Sb2STe2 in P2/m, -1% uniaxial strain along [010] by B3PW91 → onset of strong absorption (10 per μm) 1.414 eV, reflectance at 589 nm 60.17 %, refractive index at 589 nm 6.311, extinction coefficient at 589 nm 3.150, refractive index at 193 nm 1.032, extinction coefficient at 193 nm 1.834
BaAg2TiSSe3 in Cm by DFT-PBEsol → onset of strong absorption (10 per μm) 1.299 eV, reflectance at 589 nm 27.42 %, refractive index at 589 nm 2.979, extinction coefficient at 589 nm 0.765, refractive index at 193 nm 1.739, extinction coefficient at 193 nm 1.728
ordered ZnS0.625Se0.25Te0.125 in P3m1, -0.75% biaxial strain in the (0001) plane by DFT-PBEsol → onset of strong absorption (10 per μm) 3.027 eV, reflectance at 589 nm 24.47 %, refractive index at 589 nm 2.952, extinction coefficient at 589 nm 0.128, refractive index at 193 nm 1.978, extinction coefficient at 193 nm 2.303
Pb2HgO2Cl2 in C2/m, -1.2% biaxial strain in the (010) plane by DFT-HSE06 → onset of strong absorption (10 per μm) 4.069 eV, reflectance at 589 nm 15.42 %, refractive index at 589 nm 2.293, extinction coefficient at 589 nm 0.000, refractive index at 193 nm 2.219, extinction coefficient at 193 nm 1.224